First-principles data

Within mTASK, Ge₂HfO₈Zr [I-4m2] is found to have an average electron effective mass of 0.66 m0.
Within DFT (r2SCAN), Be₃MgN₆P₂ [P1] (remark: doubtful) is found to have an average electron effective mass of 0.59 m0.
Within HLE17, Cd₂HgMgTe₄ [I-42m] is found to have an average electron effective mass of 0.13 m0.
Within hybrid DFT (HSE06), YNaSTe [Cmmm] is found to have an average electron effective mass of 0.37 m0.
Within rVV10, Ga₂S₂Se₃ [Cm] is found to have an average electron effective mass of 0.19 m0.
Within DFT (r2SCAN), AuBa₂P [Fm-3m] is found to have an average electron effective mass of 0.17 m0.
Au₂BaO₂ [I4₁/amd] was studied in DFT (r2SCAN), where its average electron effective mass equals 0.34 m0.
CdS₃SeZn₃ [Pmm2] was studied in DFT (r2SCAN), where its average electron effective mass equals 0.17 m0.
AlAs₄In₂Sc [R3m] was studied in hybrid DFT (HSE06), where its average electron effective mass equals 0.11 m0.
Within DFT (PBEsol), Ga4SeSTe4 [P1] is found to have an average electron effective mass of 0.23 m0.
Within mBEEF, calcium pyroantimonate [C2/m] (remark: doubtful: the cell isn't fully relaxed) is found to have an average electron effective mass of 0.53 m0.
AcCuF₆ [C2/m] was studied in SCAN+rVV10 (remark: doubtful), where its average electron effective mass equals 3.12 m0.